Computed values

r2SCAN meta-GGA gives β-diniobium nitride a permittivity at 633 nm (ε1) of 4.7 and a permittivity at 633 nm (ε2) of 26. HSE06 hybrid DFT predicts that CoRa2B6O12 (space group R-3) has a theoretical band gap of 5.02 eV. r2SCAN meta-GGA gives Zr6GaN4 (space group Cmcm) a resistivity times mean free path along worst axis of 28.6 ×10⁻¹⁶ Ω m². r2SCAN meta-GGA predicts that Al9Ni3Er (space group R32) has an interband ε2 (3 eV) of 25 and an interband ε2 (5 eV) of 8.4. r2SCAN meta-GGA predicts that PdCa2K3O6 (space group C2/m) has a nearest neighbours (Pd–O) of 2.04 Å, a nearest neighbours (Ca–O) of 2.35 Å and a nearest neighbours (K–O) of 2.63 Å. r2SCAN+rVV10 gives CuNaCsAs (space group P21/m) a mean electron effective mass of 0.26 m_e. r2SCAN meta-GGA gives LaCuPF (space group P4/nmm) a plasma frequency of 0.64 eV, a rms Fermi velocity of 2.33 ×10⁵ m/s, a resistivity times mean free path of 316 ×10⁻¹⁶ Ω m², a lowest plasma frequency of 0.30 eV, a highest plasma frequency of 0.75 eV and a resistivity times mean free path along best axis of 233 ×10⁻¹⁶ Ω m². r2SCAN+rVV10 gives Ti2Cs2S9 (space group R3) a mean Bader charge (Cs) of 0.84 e, a mean Bader charge (Ti) of 1.78 e and a mean Bader charge (S) of -0.58 e. r2SCAN with spin–orbit coupling predicts that In2ScRbCl6 (space group R-3) has a valence spin splitting of 0.00 meV, a valence spin splitting coefficient α of 0.00 eV Å, a conduction spin splitting of 0.00 meV and a conduction spin splitting coefficient α of 0.00 eV Å. r2SCAN meta-GGA predicts that Hf2CoRu5B2 (space group P4/mbm) has a volume of 13.0 Å³/atom. r2SCAN shifted to the HSE06 gap gives TaPaIn2O8 (space group Cmmm) a refractive index at long wavelengths of 2.05, an electronic permittivity of 4.22, a refractive index at 589 nm of 2.10, a birefringence at long wavelengths of 0.186, a birefringence at 589 nm of 0.201 and a Abbe number of 32. r2SCAN meta-GGA predicts that NiSc2Si (space group Amm2) has a colour CIELAB (L*) of 77, a colour CIELAB (a*) of 3, a colour CIELAB (b*) of 5 and a colour CIELAB (C*) of 6.